Calculated properties

A Ga atom (bonded to 4 O; 2.42 Å from the defect) at interstitial H (charge -1; as a hydroxyl; nearest metals Ga at 2.4 Å, In at 2.6 Å, Ga at 2.7 Å, Zn at 2.8 Å and In at 3.3 Å) in InGaZnO4 with an amorphous structure was studied in r²SCAN (remark: such values missed their lab check; a learned potential made the glass; it may ionize in a larger cell; metals trap two of the electrons, and in HSE06 such forms are almost never as stable as charge +1), where its ⁷¹Ga QCC (C_Q) equals -19.7 MHz and its η (EFG) equals 0.45.

Within r²SCAN, a Ga atom (neighbours O at 1.85, 1.91, 1.93, 1.95 and 1.96 Å; nearest metal Ga at 2.94 Å; 2.54 Å from the defect) at interstitial H (charge +1; as a hydroxyl; nearest metals Ga at 2.5 Å, Ga at 2.6 Å, In at 2.7 Å, In at 3.0 Å and In at 3.0 Å) in amorphous InGaO_x (In/Ga = 1/1) (remark: such values missed their lab check; a learned potential made the glass) is found to have a ⁷¹Ga QCC (C_Q) of 7.1 MHz and a η (EFG) of 0.88.

A Ga atom (neighbours O at 1.83, 1.83, 1.85 and 1.91 Å; nearest metal In at 3.00 Å; 2.47 Å from the defect) at interstitial H (charge +1; as a hydroxyl; nearest metals Ga at 2.3 Å, Zn at 2.5 Å, Ga at 2.5 Å, Ga at 2.5 Å and Zn at 2.8 Å) in amorphous In-Ga-Zn oxide (In:Ga:Zn = 1:4:1) was studied in r²SCAN (remark: such values missed their lab check; a learned potential made the glass), where its ⁷¹Ga QCC (C_Q) equals 26.6 MHz and its η (EFG) equals 0.59.

Within LAK on r2SCAN geometries, a Ga atom (bonded to 5 O; to 4 O without the defect; 2.48 Å from the defect) at interstitial H (charge -1; as a hydroxyl; nearest metals Ga at 2.4 Å, Ga at 2.5 Å, Zn at 2.6 Å, Zn at 2.7 Å and In at 2.8 Å) in amorphous indium gallium zinc oxide with an atomic ratio of In:Ga:Zn = 1:3:2 (remark: such values missed their lab check; a learned potential made the glass; metals trap two of the electrons, and in HSE06 such forms are almost never as stable as charge +1) is found to have a ⁷¹Ga QCC (C_Q) of 20.4 MHz.

Within r²SCAN, a Ga atom (bonded to 4 O; 3.25 Å from the defect) at interstitial H (charge -1; as H on metal; nearest metals Ga at 1.5 Å, Ga at 2.0 Å, Ga at 3.2 Å, Zn at 3.3 Å and Ga at 3.6 Å) in amorphous GaZnO_x (Ga/Zn = 5/1) (remark: such values missed their lab check; a learned potential made the glass; usually not the lowest form at this charge; includes a lasting rearrangement of the glass) is found to have a ⁷¹Ga QCC (C_Q) of -24.6 MHz and a η (EFG) of 0.41.

A Ga atom (with a share of the trapped electrons; neighbours O at 1.83, 1.87 and 1.93 Å; nearest metal Zn at 2.74 Å; 1.57 Å from the defect) at an O vacancy (charge 0; the missing O was bonded to 1 In, 1 Ga and 2 Zn; nearest metals Ga at 1.6 Å, In at 1.7 Å, Zn at 2.4 Å, Zn at 2.5 Å and Zn at 3.5 Å) in amorphous indium gallium zinc oxide with an atomic ratio of In:Ga:Zn = 4:1:1 was studied in LAK on r2SCAN geometries (remark: such values missed their lab check; a learned potential made the glass; the sign means little, as η is near 1), where its ⁷¹Ga QCC (C_Q) equals -17.0 MHz and its η (EFG) equals 0.95.

A Ga atom (bonded to 4 O at 1.85 to 1.87 Å) in Ga2O3 with an amorphous structure (quenched, defect-free, sample ID 2) was studied in LAK on r2SCAN geometries (remark: such values missed their lab check; a learned potential made the glass), where its ⁷¹Ga QCC (C_Q) equals 10.0 MHz.

A Ga atom (bonded to 4 O at 1.83 to 1.89 Å) (the higher in coupling of 2 such) in amorphous GaZnO_x (Ga/Zn = 1/5) (quenched, defect-free, sample ID 2) was studied in r²SCAN (remark: such values missed their lab check; a learned potential made the glass), where its ⁷¹Ga QCC (C_Q) equals 21.0 MHz and its η (EFG) equals 0.41.

A Ga atom (bonded to 4 O at 1.81 to 1.92 Å) (the lower in coupling of 2 such) in amorphous indium gallium zinc oxide with an atomic ratio of In:Ga:Zn = 1:3:6 (quenched, defect-free, sample ID 4) was studied in r2SCAN with semicore states (remark: such values missed their lab check; a learned potential made the glass; the sign means little, as η is near 1), where its ⁷¹Ga QCC (C_Q) equals -26.3 MHz.

A Ga atom (bonded to 5 O; to 4 O without the defect; 2.94 Å from the defect) at interstitial H (charge +1; as a hydroxyl; nearest metals In at 2.6 Å, In at 2.6 Å, In at 2.7 Å, Ga at 2.8 Å and Ga at 2.9 Å) in amorphous indium gallium zinc oxide with an atomic ratio of In:Ga:Zn = 3:1:2 was studied in r²SCAN (remark: such values missed their lab check; a learned potential made the glass), where its ⁷¹Ga QCC (C_Q) equals -6.1 MHz and its η (EFG) equals 0.83.

Within r²SCAN, a Ga atom (bonded to 4 O; 3.87 Å from the defect) at an O vacancy (charge +2; the missing O was bonded to 3 Ga; nearest metals Ga at 2.5 Å, Ga at 2.7 Å, Ga at 3.3 Å, Zn at 3.3 Å and Zn at 3.4 Å) in amorphous indium gallium zinc oxide with an atomic ratio of In:Ga:Zn = 1:2:1 (remark: such values missed their lab check; a learned potential made the glass; includes a lasting rearrangement of the glass) is found to have a ⁷¹Ga QCC (C_Q) of 13.2 MHz and a η (EFG) of 0.54.

Within HSE06 on r2SCAN geometries, a Ga atom (with a share of the trapped electrons; neighbours O at 1.88, 1.96 and 2.00 Å; nearest metal In at 2.77 Å; 4.32 Å from the defect) at an O vacancy holding one H (charge -1; as H on metal; the missing O was bonded to 1 In and 2 Zn; nearest metals Zn at 1.9 Å, Zn at 1.9 Å, In at 2.5 Å, Zn at 3.0 Å and Ga at 3.1 Å) in amorphous In-Ga-Zn oxide (In:Ga:Zn = 1:1:4) (remark: such values missed their lab check; a learned potential made the glass; metals trap two of the electrons, and in HSE06 such forms are almost never as stable as charge +1; includes a lasting rearrangement of the glass) is found to have a ⁷¹Ga QCC (C_Q) of -19.3 MHz and a η (EFG) of 0.65.